DFT results

## SrSnSi3O9 (P-6c2), Al on Si's site, in the growth that favours it most
r²SCAN with HSE06 band edges results
remark: further charges may be stable
charge-state 0 formation energy (E_F at the VB maximum): 1.94 eV
charge-state -1 formation energy (E_F at the VB maximum): 3.91 eV

## 2H-tungsten ditelluride, substitutional antimony on the tellurium site, at the defect's most favorable μ limit
r²SCAN+rVV10 with HSE06 band edges results
charge-state 0 formation energy (E_F at the VB maximum): 1.50 eV
charge-state -1 formation energy (E_F at the VB maximum): 1.59 eV

## aluminum tetraoxycarbide (Cmc21), interstitial hydrogen, at the defect's most favorable μ limit
r²SCAN with HSE06 band edges results
charge-state +1 formation energy (E_F at the VB maximum): -1.44 eV
charge-state 0 formation energy (E_F at the VB maximum): 2.78 eV
charge-state -1 formation energy (E_F at the VB maximum): 5.72 eV

## MgZnTeSe (R3m), Te vacancy, in the growth that favours it most
r²SCAN+rVV10 with HSE06 band edges results
charge-state +2 formation energy (E_F at the VB maximum): 0.49 eV
charge-state +1 formation energy (E_F at the VB maximum): 2.02 eV
charge-state 0 formation energy (E_F at the VB maximum): 2.66 eV
charge-state -1 formation energy (E_F at the VB maximum): 4.60 eV
charge-state -2 formation energy (E_F at the VB maximum): 6.54 eV
charge-state -3 formation energy (E_F at the VB maximum): 9.65 eV